Simulation summary

rhombohedral Br$_{3}$InTl in R3, Cd$_\text{In}$ (site 2 of 2), 1/6 substitution; DD-r2SCANH; calculated widest DOS gap near the Fermi level E$_{F}$: 0.517 eV; calculated gap between the highest occupied and lowest unoccupied levels: 0.000 eV
BaHSI in P63mc; PBEsol; calculated widest DOS gap near the Fermi level E$_{F}$: 3.681 eV; calculated gap between the highest occupied and lowest unoccupied levels: 3.681 eV
cubic Cd$_{4}$GeO$_{8}$Sn in F-43m, Ge$_\text{Sn}^{×}$, supercell size: 56 atoms; HSE06; calculated widest DOS gap near the Fermi level E$_{F}$: 2.023 eV; calculated gap between the highest occupied and lowest unoccupied levels: 2.023 eV
tetragonal GeO$_{8}$Zr$_{3}$ in I-42m, Be$_\text{Ge}$, 1/4 substitution; HSE06 (remark: doubtful: the cell isn't fully relaxed); calculated widest DOS gap near the Fermi level E$_{F}$: 2.940 eV; calculated gap between the highest occupied and lowest unoccupied levels: 0.751 eV; net spin magnetisation per cell: 0.000 Bohr magnetons; highest spin magnetic moment among all atomic sites: 0.414 Bohr magnetons
monoclinic Al$_{3}$As$_{3}$Ga$_{5}$P$_{5}$ in Pm, S$_\text{P}$ (site 5 of 5), 1/10 substitution; HSE06; calculated widest DOS gap near the Fermi level E$_{F}$: 0.520 eV; calculated gap between the highest occupied and lowest unoccupied levels: 0.000 eV
monoclinic Cl$_{2}$Cs$_{2}$F$_{4}$Hf in C2/m; HSEsol; calculated widest DOS gap near the Fermi level E$_{F}$: 7.197 eV; calculated gap between the highest occupied and lowest unoccupied levels: 7.197 eV
Ga6Te3SeS2 in Cm, Al substituting for Ga (site 4 of 6), 1 in 18; HSE06+D3(BJ); calculated widest DOS gap near the Fermi level E$_{F}$: 1.591 eV; calculated gap between the highest occupied and lowest unoccupied levels: 1.591 eV
monoclinic La$_{4}$O$_{9}$Y$_{2}$ in Cm; HSE06; calculated widest DOS gap near the Fermi level E$_{F}$: 5.351 eV; calculated gap between the highest occupied and lowest unoccupied levels: 5.351 eV
monoclinic Ga$_{2}$S$_{3}$, Au$_\text{Ga}$ (site 1 of 2), 1/24 substitution; BLYP; calculated widest DOS gap near the Fermi level E$_{F}$: 1.581 eV; calculated gap between the highest occupied and lowest unoccupied levels: 0.151 eV; vs observed: undoped Ga2S3 (α, monoclinic, Cc): optical gap 3.44 eV
ScSCl in Pmmn, Zr substituting for Sc, 1 in 8; rev-vdW-DF2; calculated widest DOS gap near the Fermi level E$_{F}$: 1.679 eV; calculated gap between the highest occupied and lowest unoccupied levels: 0.000 eV
monoclinic CrLiO$_{7}$P$_{2}$ in P2$_{1}$; LDA; calculated widest DOS gap near the Fermi level E$_{F}$: 1.329 eV; calculated gap between the highest occupied and lowest unoccupied levels: 1.329 eV
monoclinic Al$_{2}$In$_{6}$P$_{5}$Sb$_{3}$ in Pm, Cd$_\text{In}$ (site 5 of 6), 1/12 substitution; HSE06; calculated widest DOS gap near the Fermi level E$_{F}$: 0.341 eV; calculated gap between the highest occupied and lowest unoccupied levels: 0.000 eV